compound	space group	system	functional	remark	result
the aqueous cleavage of the Si-N bond of Si(OH)3-N(SiH3)2 (a cluster model of silicon nitride) by HF with acetic acid	-	3 further explicit waters, etchant at 1 mol/L, its parts already together, associative path	r2SCAN-D4/SMD//B3LYP-D4	this method missed its lab check; the change with temperature is unreliable; ωB97M-V's Si-N barriers are far below those from measured etch rates	per-bond log10 TST rate (rate in s⁻¹) for 1 M preassociated etchant at T = 80 °C 3.0
Pca2₁ HfO2 with 12.5% Lu on cation sites, compensated by vacancies on 3.12% of O sites	-	stress-free, one quasi-random Hf28Lu4O62 cell, uniform polarization reversal with oxygen crossing the cation planes, through Pbcm	DFT-LDA	the same calculation in r2SCAN+rVV10 missed its lab check; real films switch at far lower fields	Ec,int from the path's maximum slope, forward direction 21.3 MV/cm; intrinsic coercive field for backward switching, from the steepest slope of the energy path 26.6 MV/cm
PF3* -> PF2* + F* on IrSi(011) with Si termination, in the b < a < c setting	-	-	harmonic transition-state theory on optB88-vdW//rev-vdW-DF2	the same calculation in rev-vdW-DF2 missed its lab check on barriers	base-10 logarithm of the forward reaction rate constant in s⁻¹ at 200 °C 8.3; base-10 logarithm of the forward reaction rate constant in s⁻¹ at 300 °C 8.9; base-10 logarithm of the forward reaction rate constant in s⁻¹ at 400 °C 9.4; log₁₀(k_−1/s⁻¹), reverse step, per site with θ = 1 for each reacting adsorbate, T = 300 °C -1.2; log10 γ at 300 °C, γ = reaction probability per gas-surface collision 0.0
2H-MoSe2	-	Cl in an interstitial position	DD-RSH-CAM	a lower state may be missing; this method missed its lab check	(-/+) thermodynamic transition level above the valence band edge 0.28 eV; (-/+) thermodynamic transition level below the conduction band edge 1.11 eV
porous OSG (SiCOH) with CH3/Si = 2/3 (Si27C18O45H54 cell)	-	reaction Si-O + H2 → Si-H + H-O of one molecule with one Si-O bond, at one 1.62 Å bond picked as typical, with the attacked Si bonded to 3 O and 1 C, and the leaving O to 2 Si at an angle of 139° to the bond, in the product	r2SCAN+rVV10	the glass is a bond-switching model	r(Si_attacked–O_leaving) 3.31 angstrom; distance between the attacked Si and the attacking H of the molecule 1.48 angstrom; interatomic distance between the reacting molecule's attacking H and the migrating H 2.91 angstrom; d(O_leaving–H_transferred) 0.97 angstrom
B diffusion from below toward the Si-terminated (111) facet of C54 TiSi2	-	axes a < b < c, 1.5 B atoms/nm², from its most stable site 2.15 to 4.3 Å deep to that up to 2.15 Å deep	BEEF-vdW + harmonic transition-state theory on rescaled rev-vdW-DF2 geometries and vibrations	not checked against measurements; the clean surface is partly reconstructed	log10 of the rate coefficient in 1/s at 200 °C 1.8; log10 of the rate coefficient in 1/s at 300 °C 3.8; log10 of the rate coefficient in 1/s at 400 °C 5.2
Si0.5Ge0.5(100)-(2×1) with one H per dimer atom, after adsorption of 4.9 HCl per nm²	-	1.23 nm² cell	r2SCAN+rVV10	a rebuilt layer, which a real surface needn't reach; one random arrangement of the alloy	mean Bader charge of added Cl bonded to 1 Si -0.77 e; ⟨d(Cl–Si)⟩ for added Cl bonded to 1 Si 2.052 angstrom
an isolated pair of neutral Ca and I atoms	-	lowest electronic state found, classical scattering by the repulsive part of the potential, by centre-of-mass energy	scalar-relativistic Hartree-Fock	not checked against measurements	σMT(E = 100 eV) 5.29 Å²; σMT(E = 300 eV) 3.04 Å²; σMT(E = 1000 eV) 1.48 Å²; σMT(E = 3000 eV) 0.732 Å²
an O vacancy near the interface of amorphous HfO2 on amorphous SiO2	-	3.1 Å into the amorphous SiO2 from interface 1, at a site bonded to 2 Si	TASK	one site in one model; a metastable level in HSE06; the same calculation in HSE06 missed its lab check	+2/+1 trap level above the valence band edge of amorphous HfO2 2.42 eV; +1/0 trap level above the valence band edge of amorphous HfO2 2.38 eV
antipolar o-Hf0.5Zr0.5O2 (Pbca) with 12.5% Bi cation substitution compensated by 3.12% vacancies on the O sublattice	-	stress-free, one quasi-random Hf14Zr14Bi4O62 cell	DFT (PBEsol)	not checked against measurements	energy difference from the polar Pca2_1 phase, E − E(Pca2_1) -0.6 meV per formula unit
SiO2/Si0.75Ge0.25(001) stack with the Si0.75Ge0.25 coherently strained to silicon	-	O vacancy (charge 0; 0.7 Å into the amorphous SiO2 from the interface; nearest its centre are Si at 1.3 Å, Si at 1.4 Å and O at 2.4 Å) in a stack	PBEsol on HSE06 geometries	atoms' shifts narrowly missed their lab check; one small model of the interface; the alloy is an ordered stand-in	initial-state Si 2p binding energy shift due to the defect, for a single atom 1.3 Å from the defect centre 0.01 eV; initial-state Si 2p binding energy shift due to the defect, for a single atom 1.4 Å from the defect centre -0.07 eV; initial-state O 1s binding energy shift due to the defect, for a single atom 2.4 Å from the defect centre 0.07 eV; initial-state O 1s binding energy shift due to the defect, for a single atom 2.5 Å from the defect centre -0.01 eV; initial-state ΔBE(O 1s) due to the defect (avg. of 2 atoms, 2.6 Å from defect center) 0.04 eV; initial-state Si 2p binding energy shift due to the defect, for a single atom 3.1 Å from the defect centre 0.15 eV
amorphous Al2O3 surface with 7.2 OH groups per nm²	-	band of the umbrella of CH3 bonded to Si (3 modes per cell) at the reacting site after the step O-H* + SiMe3(NMe2) → O-SiMe3* + HNMe2, 1.1 nm² cell	rev-vdW-DF2	such values missed their lab check in r2SCAN+rVV10; one small patch, and a learned potential made the glass; the product may have lower forms	intensity-weighted average harmonic wavenumber 1222 cm-1
the reaction SiCl2OCH(CH2N(CH3)2)(CH3)* → SiClOCH(CH2N(CH3)2)(CH3)* + Cl* on Ni-terminated δ-Ni2Si(100) (axes b < a < c)	-	-	r2SCAN+rVV10//rev-vdW-DF2	the same calculation in rev-vdW-DF2 missed its lab check	barrier height from the adsorbed reactant to the transition state 0.26 eV
P21/c-phase HfO2 with 6.25% of cation sites Gd, 3.12% of cation sites Ti and 1.56% of O sites vacant to compensate charge	-	stress-free, one quasi-random Hf29Gd2TiO63 cell	r2SCAN+rVV10	-	effective coordination number of gadolinium 6.7; average length of bonds to Gd 2.283 angstrom; effective coordination number of hafnium 6.6; average length of bonds to Hf 2.124 angstrom; effective coordination number of titanium 5.3; average length of bonds to Ti 1.968 angstrom
α-cristobalite SiO2(101) with 4.9 single silanols per nm²	-	reaction O-GaEt2* + NH3 → O-GaEt(NH2)* + C2H6 (co-reactant's ligand exchange; following O-H* + GaEt3 → O-GaEt2* + C2H6; the grafted Ga is bonded to one O and one OH of the surface), 1.63 nm² cell	r2SCAN+rVV10	-	zero-point correction to Ea from the adsorbed state -0.10 eV; ZPE correction to the apparent activation barrier, measured from the separated reactants 0.00 eV; ZPE correction to the adsorption energy of the unreacted adsorbed state 0.10 eV; ZPE contribution to the overall reaction energy, with reactants and products both at infinite separation 0.02 eV
amorphous Si3N4 surface with 4.3 NH2 nm⁻² and 4.3 NH nm⁻²	-	MoO2Cl2 adsorbed on a full inhibitor layer of trichloro(propyl)silane (bound by Si(nPr)Cl3 + H* → SiC3H7Cl2* + HCl; 2.6 per nm²), less one molecule per cell,, 1.16 nm² cell	transition-state theory on HSE06-D3(BJ)//r2SCAN+rVV10	not checked against measurements; one patch of a glass that a learned potential made; the slab has a lower form; with estimated vibrations	Ea(molecular desorption, 400 °C) in the Arrhenius rate law 0.57 eV; log10 of the molecular desorption rate constant in s⁻¹ at 250 °C 10.9; log10 of the molecular desorption rate constant in s⁻¹ at 400 °C 12.2; log10 of the molecular desorption rate constant in s⁻¹ at 550 °C 12.9
amorphous In-Ga-Zn oxide (In:Ga:Zn = 2:1:1)	-	In atom (bonded to 6 O at 2.10 to 2.38 Å), defect-free, quenched sample 4	HSE06 on r2SCAN geometries	such values missed their lab check, which had only other elements; a learned potential made the glass	¹¹⁵In nuclear quadrupole coupling constant (C_Q) 225 MHz
polar orthorhombic Hf0.5Zr0.5O2 containing Si on 6.25% of cation sites and uncompensated V_O on 3.12% of O sites	-	stress-free, one quasi-random Hf15Zr15Si2O62 cell, uniform polarization reversal with oxygen crossing the cation planes, through Pbcm	r2SCAN+rVV10	not checked against measurements; the polar phase is strongly distorted	ferroelectric switching energy barrier 186.9 meV per formula unit; E_reversed − E_initial (dopants fixed in place) 27.6 meV per formula unit; Psp (half the switching charge along c) 78.3 μC cm⁻²
InGaZnO4 (R3m) containing 3.1×10²¹ cm⁻³ of Zr_Zn defects (25% of Zn sites)	-	crystal with Ga and Zn in separate layers, periodic array of neutral dopants, at the undoped r2SCAN lattice, no spin-orbit coupling	TASK on r2SCAN geometries	not checked against measurements; the valence band edge is ill-defined	doping-induced shift of the lowest VBM-derived level -2.497 eV; spectral weight of the lowest sublevel of the split valence band edge 8 %; ΔE on doping of the 2nd-lowest split VBM level -1.250 eV; spectral weight (SW) of the second lowest of the levels split from the top of the valence band 15 %; shift on doping of the third-lowest level into which the valence band edge splits -1.175 eV; spectral weight of the third-lowest level into which the valence band edge splits 11 %
Si(001)–Si2N2O interface	-	N atom (bonded to 3 Si at 1.77 to 1.83 Å; 0.1 Å into the Si from the interface) in a stack	HSE06 ΔSCF	atoms' shifts narrowly missed their lab check; one small model of the interface; includes this model's interface dipole	N 1s core-electron binding energy shift (ΔCEBE), with the a-Si2N2O interior average set to zero -0.06 eV
Y-Ni-Sn compound Y2Ni2Sn	Immm, No. 71	r2SCAN structure, axes a < b < c	LAK	-	ρλ along the a axis at constant λ 12.7 ×10⁻¹⁶ Ω m²; b-axis ρ₀λ figure of merit in the constant-mean-free-path approximation 24.0 ×10⁻¹⁶ Ω m²; c-axis ρ₀λ figure of merit in the constant-mean-free-path approximation 13.3 ×10⁻¹⁶ Ω m²; ρλ product (constant mean free path, from the direction-averaged conductivity) 15.3 ×10⁻¹⁶ Ω m²
C diffusion along the coincidence interface of Rh(111) with β-Si3N4(0001)	-	matched at 25:3 surface cells, rotated by 30°, Si3N4 strained by 2% and 2%	RPBE	the same calculation in r2SCAN missed its lab check; an idealized interface	segregation energy referenced to the solute's lowest-energy site in bulk Rh (negative values favor segregation) -0.86 eV
Pca2₁ Hf0.5Zr0.5O2 with 12.5% Sc on cation sites, compensated by vacancies on 3.12% of O sites	-	(001) film at -2% biaxial strain, one quasi-random Hf14Zr14Sc4O62 cell	r2SCAN meta-GGA	not checked against measurements; the polar phase is strongly distorted	one third of the trace of the static dielectric tensor at fixed strain 28.0; static dielectric constant normal to the film at fixed strain 38.8; mean high-frequency relative permittivity 4.81; εa at fixed strain (static, long axis) 20.8; static relative permittivity εr along the b axis at constant strain 24.4; static dielectric constant along the polar c axis at fixed strain 38.8
AlN(0001), with NH2 on three in four of the top Al atoms and NH3 on the rest, carrying the product of N-H* + MoO2Cl2 → N-MoO2Cl* + HCl	-	H2 adsorbed, 1.00 nm² cell	r2SCAN+rVV10	the polar slab has an unscreened field; the precursor's own reaction is doubtful; the reference surface relaxed to a lower form	shortest H–H distance between the molecule and the surface 2.38 angstrom; adsorbate net charge from Bader analysis 0.00 e
gaseous InMe2(tBu)	-	name: (tert-butyl)dimethylindium	ωB97M-V//ωB97X-D3(BJ)	-	In 5p character of the excess-electron orbital in the relaxed anion 55 %; In 5s character of the excess-electron orbital in the relaxed anion 18 %; C 2p character of the excess-electron orbital in the relaxed anion 11 %; H 1s character of the excess-electron orbital in the relaxed anion 6 %; contribution from outside the free atoms' occupied shells to the extra electron's orbital in the optimised anion 7 %; rms radius of the anion orbital holding the extra electron after geometry relaxation 2.3 angstrom
stepped (000-1) surface of 4H-SiC (bilayer step height), all other surface sites capped by H	-	reaction NH3(g) → NH2* + H* (dissociative adsorption) at two neighbouring atoms of a step's edge (bare Si and bare Si), 2.62 nm² cell	ωB97M-V//r2SCAN+rVV10	r2SCAN+rVV10 missed its lab check on barriers; a spin crossing wasn't calculated	Ea from the adsorbed state 0.08 eV; Ea,rev 2.53 eV
reaction Ru(C2H5)Cp(CO)2* → RuCp(CO)2* + C2H5* on Ru(0001)	-	-	harmonic transition-state theory on rev-vdW-DF2	this method missed its lab check on barriers	base-10 logarithm of the forward reaction rate constant in s⁻¹ at 200 °C 9.4; base-10 logarithm of the forward reaction rate constant in s⁻¹ at 300 °C 10.0; base-10 logarithm of the forward reaction rate constant in s⁻¹ at 400 °C 10.5; log₁₀(k_−1/s⁻¹), reverse step, per site with θ = 1 for each reacting adsorbate, T = 300 °C -1.4; log10 γ at 300 °C, γ = reaction probability per gas-surface collision 0.0
reactant complex of the gas-phase ligand exchange Si(CH3)3(N(CH3)2) + Zn(C2H5)2 → Si(CH2CH3)(CH3)3 + Zn(N(CH3)2)(C2H5)	-	singlet	ωB97X-D3(BJ)	-	scissile Si–N bond distance 1.78 angstrom; Si-N MBO (bond broken on reaction) 0.87; scissile Zn–C bond distance 1.99 angstrom; Zn-C MBO (bond broken on reaction) 0.97; Si-C internuclear distance for the bond formed in going from reactants to products 3.93 angstrom; Mayer bond order for the silicon–carbon bond established in the course of the reaction 0.00
low-k OSG Si-C scission by F⁻(aq) with NH4⁺(aq) (cluster model Si(OH)3-CH3)	-	3 further explicit waters, etchant at 1 mol/L, its parts already together, associative path	ωB97M-V/SMD//B3LYP-D4	this method missed its lab check	gas-phase electronic energy term in the Gibbs free energy barrier ΔG‡ at 25 °C 60.9 kJ mol⁻¹; contribution of implicit solvation to the free energy of activation at 25 °C 44.4 kJ mol⁻¹; ZPE correction to the activation free energy at 25 °C 2.8 kJ mol⁻¹; ΔH‡_thermal (25 °C, excl. ZPE) -2.4 kJ mol⁻¹; entropic contribution (−TΔS‡) to the Gibbs free energy of activation at 25 °C 58.4 kJ mol⁻¹
rutile-phase TiO2 containing 2 Sc in place of Ti and 2 F in place of O per 8 formula units	-	lowest arrangement found, stress-free, space group P1, the ideal rutile cell's axes a ≤ b, single domain at 0 K and fixed strain	r2SCAN+rVV10 with PBEsol's Born charges and ε∞	this method missed its lab check; the cell is polar, so this may be a frozen ferroelectric's response; undoped rutile TiO2 comes out much too soft	lowest principal static dielectric constant 43.2; middle eigenvalue of the static dielectric tensor 71.4; largest principal component of the total (electronic + ionic) static dielectric tensor 75.9
dissociation of adsorbed Co(CH2CHCH2)(CO)3 into adsorbed Co(CH2CHCH2)(CO)2 and CO on the Si-terminated CoSi2(111) surface	-	-	optB88-vdW//rev-vdW-DF2	the same calculation in rev-vdW-DF2 missed its lab check; an adsorbed state has a lower form, perhaps behind a barrier	barrier height from the adsorbed reactant to the transition state 0.43 eV
wurtzite AlN containing 33.3 at.% indium relative to total cations	-	(0001) film at -3% biaxial strain, one quasi-random Al32In16N48 cell, single domain	DFT (PBEsol)	the same calculation in r2SCAN+rVV10 missed its lab check	piezoelectric strain coefficient d33,f of a clamped thin film, normal to the film plane 2.24 pm/V